DFT results

formula	symmetry	system	method	remark	result
wurtzite AlN	P63mc	N migration by the vacancy mechanism, charge: -3, path: the easiest	r2SCAN on a learned potential's paths	-	activation barrier for hopping 3.04 eV
bixbyite yttria	-	C–vacancy pair moving on the O sublattice, neutral	DFT (r2SCAN)	-	three-dimensional migration energy 2.59 eV; highest transition state energy for dopant hopping 2.43 eV
zinc-blende boron arsenide	-	Pd hopping between interstitial positions, neutral	DFT (r2SCAN)	this method missed its lab check	three-dimensional diffusion barrier 1.06 eV
GaAs	F-43m	Zr migration by the vacancy mechanism, zinc-blende, on Ga's site, paired with a vacancy of Ga, charge -2	hybrid DFT (HSE06)	-	three-dimensional migration energy 2.10 eV; highest transition state energy for dopant hopping 0.37 eV